DFT results

With rev-vdW-DF2, we obtain for the reaction Ir(hfac)* + O* → Ir* + CF3C(O)2CHC(CF3)O* on Ir(111) (hfac: hexafluoroacetylacetonate) (remark: the saddle is only one stage's, and another may be higher; DFT didn't follow the whole path) an Ir-O separation at the saddle point for the dissociating bond of 3.02 Å, a d(C–O) at the transition state for the incipient bond of 1.41 Å, a magnitude of the imaginary vibrational wavenumber at the saddle point, slab kept rigid of 53 1/cm, a total net Bader charge of the adsorbed species in the TS geometry of -1.48 e and a ZPE correction to the forward barrier of -0.06 eV.